DFT results

* FeYB$_2$O$_6$ in R-3, rhombohedral: PET-OMat-S (machine-learned potential) (remark: not the ground state) bulk modulus 149 GPa
* Rh$_2$ZnMgN$_2$ in P4/mmm, tetragonal: DFT-HSE06 bulk modulus 164 GPa
* TiHfGaAl in Pmmm: DFT-PBEsol bulk modulus 122 GPa
* MgBa$_2$P$_2$ in Cmc2$_1$, orthorhombic: PET-MAD-S 1.6 (machine-learned potential) bulk modulus 39 GPa
* Pb$_2$Mg$_4$Se$_5$S in C2/m, monoclinic: DFT-PBEsol bulk modulus 62 GPa
* HfRuRhIn in F-43m: SevenNet-0 (machine-learned potential) bulk modulus 190 GPa
* Ni$_2$ZrSr in P4/mmm, tetragonal: DFT-HSE06 bulk modulus 72 GPa
* MnTe$_2$ (manganese ditelluride) in P-3m1, trigonal: DFT (LDA) bulk modulus 44 GPa [expt.: MnTe2 (pyrite, Pa-3): bulk modulus = 32.4 GPa]
* Sn$_2$ZrO$_6$ in P-31m, trigonal: rigid-ion Morse (force field) bulk modulus 223 GPa
* MnSrCs$_2$Br$_6$ in P-3m1, trigonal: PET-OMat-S (machine-learned potential) bulk modulus 8 GPa
* Al$_2$TeSe$_4$ in I4/m, tetragonal: PET-OMAD-S (machine-learned potential) bulk modulus 24 GPa
* MnBa$_2$H$_7$ in Cm, monoclinic: PET-OMat-S+D3(BJ) (machine-learned potential) bulk modulus 39 GPa
* CuInSe2 in P3m1: PET-OMAD-S (machine-learned potential) bulk modulus 56 GPa [expt.: CuInSe2 (chalcopyrite, I-42d): bulk modulus = 48 GPa]
* Ti$_2$SnBa$_3$O$_9$ in P-3m1, trigonal: SevenNet-0 (machine-learned potential) bulk modulus 155 GPa
* Hf$_3$N in R-3c, rhombohedral: DFT-PBEsol bulk modulus 160 GPa
* TiTaN in P31m, trigonal: DFT-PBEsol bulk modulus 260 GPa